DFT results

Formula & System & Functional & Remark & Dissociation energy D_0 [eV] \\
\hline
gas-phase dissociation MoCl3(NCMe)⁺ → MoCl2(NCMe) + Cl⁺ & NCMe: acetonitrile & ωB97M-V//ωB97X-D3(BJ) & not checked against measurements & 9.07 \\
gas-phase dissociation SnF4(OMe2)⁻ (in loosely held pieces) → SnF3(OMe2) + F⁻ & - & ωB97M-V//ωB97X-D3(BJ) & not checked against measurements & 3.23 \\
gas-phase dissociation AsH2(NMe2)⁺ → AsH(NMe2) + H⁺ & - & ωB97M-V//ωB97X-D3(BJ) & not checked against measurements & 8.54 \\
gas-phase dissociation SbH2(NHMe)⁺ → SbH(NHMe)⁺ + H & - & ωB97M-V//ωB97X-D3(BJ) & not checked against measurements & 1.58 \\
formation of the TaCl$_4$⁻ product ion from gas-phase TaCl$_4$(OSiH$_3$)⁻ by SiH$_3$O loss & - & ωB97M-V//ωB97X-D3(BJ) & not checked against measurements; a ground state's spin is unsure & 5.14 \\
the gas-phase dissociation MoFCl4⁻ → MoCl4 + F⁻ & - & ωB97M-V//ωB97X-D3(BJ) & not checked against measurements & 4.11 \\
fragmentation of gas-phase HfCl$_4$(OH$_2$)⁺ to H$_2$O⁺ and neutral HfCl$_4$ & - & ωB97M-V//ωB97X-D3(BJ) & not checked against measurements & 2.93 \\
the gas-phase dissociation Rh(NMe2)3⁻ → Rh(NMe2)2⁻ + NMe2 & - & ωB97M-V//ωB97X-D3(BJ) & not checked against measurements; a ground state's spin is unsure; spin-contaminated & 1.94 \\
SF$_3$⁺ → SF$_2$⁺ + F (gas phase) & - & ωB97M-V//ωB97X-D3(BJ) & not checked against measurements & 4.17 \\
gas-phase dissociation Ir(acac)(C4H6)⁺ → Ir(C4H6) + acac⁺ (rearranged) & acac: acetylacetonato, ligand: butadiene & ωB97M-V//ωB97X-D3(BJ) & not checked against measurements & 6.53 \\
gas-phase dissociation GaH3(NCMe)⁺ → GaH2(NCMe) + H⁺ & NCMe: acetonitrile & ωB97M-V//ωB97X-D3(BJ) & not checked against measurements & 8.28 \\
gas-phase dissociation InCpCl2⁺ (rearranged) → InCpCl⁺ (rearranged) + Cl & - & ωB97M-V//ωB97X-D3(BJ) & not checked against measurements & 2.03 \\
gas-phase dissociation ZnMeBr⁻ → ZnMe + Br⁻ & - & ωB97M-V//ωB97X-D3(BJ) & not checked against measurements & 1.09 \\
Ni(CO)$_3$(N$_2$)⁺ → Ni(CO)$_3$⁺ + N$_2$ (gas phase) & - & ωB97M-V//ωB97X-D3(BJ) & not checked against measurements; far from the other functionals; the double hybrid and the other functionals disagree & 0.36 \\
F⁺ elimination from TaO$_2$F⁺ in vacuum to yield TaO$_2$ & - & ωB97M-V//ωB97X-D3(BJ) & not checked against measurements & 12.94 \\
the gas-phase dissociation GaF(NH2)⁻ → Ga(NH2) + F⁻ & - & ωB97M-V//ωB97X-D3(BJ) & not checked against measurements & 2.21 \\
SiH$_2$(OH)⁺ → SiH(OH)⁺ + H (gas phase) & - & ωB97M-V//ωB97X-D3(BJ) & not checked against measurements & 3.76 \\
gas-phase dissociation MgH(NEtMe)⁻ → Mg(NEtMe) + H⁻ & - & ωB97M-V//ωB97X-D3(BJ) & not checked against measurements & 2.41 \\
the gas-phase dissociation YH(NHMe)2⁻ → Y(NHMe)2 + H⁻ & - & ωB97M-V//ωB97X-D3(BJ) & not checked against measurements & 2.66 \\
dissociation of AsH$_2$I⁻ into AsHI⁻ and H in the gas phase & - & ωB97M-V//ωB97X-D3(BJ) & not checked against measurements & 2.50 \\
gas-phase dissociation Cu(OH)(dmap)⁺ → Cu(dmap)⁺ + OH & dmap: 1-dimethylamino-2-propoxo & ωB97M-V//ωB97X-D3(BJ) & not checked against measurements; a ground state's spin is unsure; the ion is at best metastable & 2.07 \\
gas-phase dissociation HOCH2CH2OH⁺ → CH2OH⁺ + CH2OH & parent molecule: ethylene glycol & ωB97M-V//ωB97X-D3(BJ) & not checked against measurements & 1.53 \\
the gas-phase dissociation Bi(OH)2⁻ → Bi(OH) + OH⁻ & - & ωB97M-V//ωB97X-D3(BJ) & not checked against measurements & 2.38 \\
gas-phase dissociation tBu-amd⁺ (rearranged) → CH3C(N)NC(CH3)3 + tBu⁺ & parent molecule: the neutral radical of the N,N'-di-tert-butylacetamidinato ligand & ωB97M-V//ωB97X-D3(BJ) & not checked against measurements & 4.30 \\